Simulation summary

formula, space group, method, theoretical Eg^dir [eV]
Pb3SeTe2, "P-3m1, No. 164", AM05, 0.680